Calculated properties

| compound | case | functional | remark | minimum interatomic distance to La [Å] |
|---|---|---|---|---|
| an extra La atom in amorphous Si2N2O | charge +3, mean over cells' lowest sites | r²SCAN | this method missed its lab check; a learned potential made the glass; the guest binds to a flaw of the glass in some cells | 2.28 |
| interstitial La in amorphous Al2O3 | q = +3, average of the lowest-energy sites of the cells | r²SCAN | this method missed its lab check; a learned potential made the glass | 2.30 |
| an extra La atom in amorphous Si3N4 | charge +3, mean over cells' lowest sites | r²SCAN | this method missed its lab check; a learned potential made the glass; the guest binds to a flaw of the glass in some cells | 2.34 |
| an extra La atom in amorphous silicon oxycarbide with 9% C and no H | charge 0, mean over cells' lowest sites | r²SCAN | this method missed its lab check; the glass is a bond-switching model | 2.21 |